Simulation summary

| compound | space group | functional | calculated density [g/cm3] | decomposition energy ΔEd (compound minus competing phases) [meV atom⁻¹] | atomization energy per atom [eV/atom] |
|---|---|---|---|---|---|
| InFeBiTe₄ | P1̄ | r2SCAN+rVV10 | 6.64 | 28 | 3.12 |